HSE predicts that AgSeO₃ (space group P2₁/m) (+4.5% equibiaxial strain in (001)) has a volume of 13.6 Å³/atom.

GGA-PBEsol gives AuBiO₂ (space group C2/m) a lowest optical phonon frequency at Γ (imaginary shown as negative) of 48.87 1/cm, an average electronic part of the relative permittivity of 7.213 and a long-wavelength refractive index n_∞ averaged over polarisation directions of 2.686.

MS0 gives MnNi2SnN (space group P4/mmm) an electronic DOS in a window of about ±0.4 eV centered on the Fermi energy of 0.374 states/eV per atom, a spin polarisation near the Fermi level of 3.08 % and a largest single-site spin moment (m_max) of 2.927 Bohr magnetons.

RS-DDH gives BaCaSnF₈ (space group Cm) a theoretical band gap of 9.55 eV.

PBE0 gives Cu₂NiSiO₄ (space group P2/m) (uniaxial [001] strain of -1.6%) a largest single-site spin moment (m_max) of 1.710 Bohr magnetons, an E(ε) − E(0) of 2.229 meV/atom and a stress along the uniaxial loading direction (positive for tension) of -4.314 GPa.

LDA+U gives LiFeO₆Cl (space group P312) a theoretical band gap of 1.02 eV.

r²SCAN predicts that ScGa₂AlN₄ (space group P3m1) (under biaxial strain of -4.5% in the (0001) plane, other dimensions fixed) has an E(ε) − E(0) of 73.95 meV/atom and a mean in-plane stress σ_∥ (positive = tensile) of -23.88 GPa.

vdW-DF-cx gives CaZnAl (space group P4/nmm) a formation energy per atom of -0.27 eV per atom.

GGA-PBEsol gives NbRuCo2 (space group P4/mmm) (on the lattice of VRuCo2) (remark: without LO-TO splitting) a highest-frequency Γ mode without LO–TO splitting of 303 1/cm.

r²SCAN predicts that RbLiS (space group F4̄3m) has a formation energy per atom of -1.02 eV per atom.

HSE06+D3 gives CH4 (space group I-43m) (at 2 GPa) (remark: doubtful: two programs disagree under rVV10) an a of 4.186 angstrom and a (V − V_0)/V_0 of -21.96 %.

HSE gives Rb₄AgH₅ (space group R3̄m) (remark: without LO-TO splitting) a highest-frequency Γ mode without LO–TO splitting of 826 1/cm.

PET-OMAD-S+D3(BJ) (machine-learned potential) gives CsInO₂ (space group R3m) a lowest optical phonon frequency at Γ (imaginary shown as negative) of 60.05 1/cm.

r2SCAN+SOC predicts that V₄GaGeC₂ (space group P6̄m2) has an electronic DOS in a window of about ±0.2 eV centered on the Fermi energy of 0.502 states/eV per atom.

HSE gives Mg₂Zn₃O₅ (space group Cm) a formation energy per atom of -2.00 eV per atom.

GGA-PBEsol predicts that LaY₂Si₆ (space group R3̄m) has a formation energy per atom of -0.64 eV per atom.

SCAN0 gives Al₂NP (space group R3m) (-3.6% equibiaxial strain in (0001)) a theoretical E_g^dir of 0.672 eV.

HLE16 predicts that Au₃TaSSe₃ (space group R3m) has an average electronic part of the relative permittivity of 5.576 and a long-wavelength refractive index n_∞ averaged over polarisation directions of 2.361.

GGA-PBEsol gives Si₃GeO₈ (space group C2) an isotropic shear modulus μ (Hill approximation) of 33.12 GPa, an E_VRH of 56.18 GPa, a highest Γ-point phonon frequency of the simulation cell of 1163 1/cm, an E_mix (ref. SiO₂ and GeO₂, both P41212) of 6.800 meV/atom, a Poisson's ratio ν_H in the Hill approximation of -0.152 and an aggregate compressional wave velocity V_P of 4.684 km s⁻¹.

MACE-MPA-0+D3(BJ) (machine-learned potential) predicts that Ag₂N₂C₂SO (space group Pm) (remark: doubtful: it relaxed to a cell whose proportions differ from the given one's by over 8%) has a formation energy per atom of -0.05 eV per atom.

r2SCAN+SOC predicts that TiIrRhAl (space group I4̄m2) has a volume of 14.1 Å³/atom.

r²SCAN predicts that Mo₂IrZn (space group P4/mmm) has an electronic DOS in a window of about ±0.2 eV centered on the Fermi energy of 0.839 states/eV per atom and an average Fermi velocity of 3.988 10⁵ m/s.

GGA-PBEsol predicts that Sc₃In₂GaN₆ (space group P3m1) (sheared by +2.25% between the [11̄00] and [0001] axes) (remark: without LO-TO splitting) has a highest-frequency Γ mode without LO–TO splitting of 663 1/cm.

GGA-PBEsol predicts that Fr₂MoCuI₆ (space group Fm3̄m) (under 1.5 GPa pressure) (remark: not the ground state) has a lowest optical phonon frequency at Γ (imaginary shown as negative) of 15.67 1/cm.

r²SCAN gives LaMgNi₂Ga₂ (space group P3̄m1) (under 9 GPa pressure) a (V − V_0)/V_0 of -8.159 %.

SevenNet-l3i5 (machine-learned potential) predicts that CsO₄Br (space group F4̄3m) has a lowest optical phonon frequency at Γ (imaginary shown as negative) of -64.41 1/cm.

BEEF-vdW predicts that Sc₄InAl (space group P6̄m2) has a c33 of 132.6 GPa, a c44 of 43.92 GPa, a Poisson's ratio ν_H in the Hill approximation of 0.245, an aggregate compressional wave velocity V_P of 5.559 km s⁻¹, a S-wave velocity of the polycrystalline material of 3.232 km s⁻¹ and a Θ_D (elastic) of 379.4 K.

GGA-PBEsol predicts that Ba2MgCu (space group R3m) has a bulk modulus of 13 GPa.

PBEsol+SOC predicts that Ta₃Mo₂Co (space group P4/mmm) has an electronic DOS in a window of about ±0.2 eV centered on the Fermi energy of 0.833 states/eV per atom.

r²SCAN predicts that InBi (indium monobismuthide) (space group F4̄3m) (remark: doubtful) has a ΔE (vs. P4/nmm phase) of -55.98 meV/atom.

DFT-LDA gives PtTe₂ (platinum ditelluride) (space group P3̄m1) (uniaxial [112̄0] strain of -0.5%) a lowest optical phonon frequency at Γ (imaginary shown as negative) of 102.2 1/cm.

vdW-DF2 predicts that Sb₂STeSe (space group P2/m) has a bulk modulus of 26 GPa.